Calculated properties

## pristine TiN(100), reaction MoCl5 → MoCl4* + Cl* at a full inhibitor layer of phenol (bound by phenol → C6H5O* + ½ H2; 5.6 per nm²), less one molecule per cell,, 1.78 nm² supercell, gas pressure 10 Pa
transition-state theory on optB88-vdW//r2SCAN+rVV10 results
remark: not checked against measurements; each molecule is taken to wait as the bound ion; from a constrained structure, not a true saddle; the top may be a constrained point on the way into the layer; with estimated vibrations
lg(k_rev/s⁻¹), T = 400 °C: -9.8
log10 of the reaction probability per surface collision at 400 °C: -8.4